Computed values

compound, space group, system, theory, remark, result, experiment
beta-zinc diphosphide, "P2_1/c, #14", -, optB86b-vdW, doubtful: it includes the strain energy of another functional's geometry, formation energy -0.23 eV/atom, "ZnP2 (phase not stated): formation enthalpy -101.7 kJ/mol (298 K, relative to white phosphorus)"
SnBi2CaO6, "R3, #146", "Ga_Sn, substitution level 1/4", DFT-HSE06, -, computed widest band gap in the vicinity of the Fermi level 3.721 eV; computed highest occupied to lowest unoccupied eigenvalue gap 0.148 eV; net spin magnetic moment per cell 1 μ_B; maximum site-projected spin moment 0.191 μ_B, -
InAu2, "Cmc2_1, #36", -, DFT-PBEsol, -, formation energy -0.16 eV/atom, -
SnLa5Te4, "I4/m, #87", "Lu_La (next to 1 Sn and 5 Te), substitution level 1/15", DFT-PBEsol, -, substitution energy E_sub 0.89 eV, -